| formula | space group | system | theory | remark | result | measured |
|---|---|---|---|---|---|---|
| In2S3 | R-3c | Pd substituting for In, 6.25% Pd | PBEsol+SOC | doubtful: the moment doesn't fit the electron count, so bands are partly filled on this k-mesh | total spin magnetic moment of the cell 0.747 μ_B; maximum spin magnetic moment on a single atom 0.271 μ_B; maximum absolute local orbital moment 0.033 μ_B | - |
| MgPtIn | I4mm | (110) surface, 14.7 Å film | r2SCAN+SOC | doubtful: it includes the strain energy of another functional's geometry | specific surface energy 0.8 J/m^2 | - |
| RbCuMnTeS | No. 20 | - | HSEsol | not the ground state | calculated electronic band gap 2.0 eV | - |
| Sr2PdAuIn4 | No. 38 | (010)-oriented surface, thickness t = 9.1 Å | r²SCAN | doubtful | density of states within about 0.2 eV of the Fermi energy 0.567 states/eV per atom | - |
| stishovite (silica) | No. 136 | (100)-oriented surface, thickness t = 8.4 Å | MVS | - | EA 3.2 eV | SiO2 (amorphous): electron affinity = 0.9 eV (300 K, approximate) |
| Mg2MnAu9 | No. 123 | neutral magnesium-on-gold antisite defect (site 1 of 4), supercell size: 24 atoms, reference: pure elements | PET-OMat-S (machine-learned potential) | - | ΔE_f -0.8 eV | - |
| Zn2SiF8 | No. 12 | (010)-oriented surface, thickness t = 9.7 Å | HISS | - | ionization energy 11.0 eV | - |
| sodium tetraiodoaluminate | No. 82 | (100)-oriented surface, thickness t = 10.7 Å | DFT-LDA | - | EA 3.0 eV | - |
| YTaN2O | No. 62 | (100)-oriented surface, thickness t = 5.7 Å | r2SCAN+D3(BJ)-ATM | - | ionization energy 4.9 eV | - |
| MgSnSi2O6 | - | neutral magnesium-on-silicon antisite defect in a sheet, supercell size: 30 atoms, reference: pure elements | DFT-LDA | doubtful: it includes the strain energy of another functional's geometry | ΔE_f 5.2 eV | - |
| InSn | No. 187 | (11-20)-oriented surface, thickness t = 4.9 Å | rVV10 | doubtful: it includes the strain energy of another functional's geometry | specific surface energy 0.4 J/m^2 | - |
| W3Cr2N5 | No. 187 | titanium incorporated on the tungsten sublattice (site 2 of 2), 1 of 12 replaced | PBEsol+DMFT | - | max. long-lived d moment (PM state) 0.855 μ_B; largest equal-time local magnetic moment of any d shell 2.157 μ_B | - |
| Hf2Zr4Si3 | No. 38 | - | PET-MAD-S 1.6 (machine-learned potential) | - | ΔH_f -0.8 eV/atom | - |
| TiV3O8 | No. 71 | - | SevenNet-l3i5 (machine-learned potential) | - | mixing enthalpy with respect to Pnnm VO2 and Pnnm TiO2 2.392 meV/atom | - |
| CsPo | P63/mmc | - | PBEsol+D3 | - | bulk elastic modulus 15 GPa | - |
| Sn3Pt2S10 | No. 12 | bromine incorporated on the sulfur sublattice (site 1 of 5), 1 of 30 replaced | vdW-DF-cx | doubtful: it includes the strain energy of another functional's geometry | substitution energy E_sub 0.1 eV | - |